Simulation summary

Σ3 (111)[1-10] symmetric tilt grain-boundary diffusion of the substitutional S–vacancy pair, vacancy on Al sites, in CsCl-type NiAl was studied in r2SCAN (remark: not checked against measurements; the defect's lowest form includes an antisite, and might come apart), where its segregation energy from the same defect in bulk NiAl (negative if bound) equals -0.61 eV. Within r2SCAN, diffusion of the interstitial N along the coincidence interface of NiAl(110) with Ta-terminated WC-type TaN(0001) (matched at 13:20 surface cells, rotated by 16.1°, TaN strained by 1.5% and -0.6%) (remark: this method missed its lab check; an idealized interface) is found to have a segregation energy from the same defect in bulk NiAl (negative if bound) of -2.81 eV.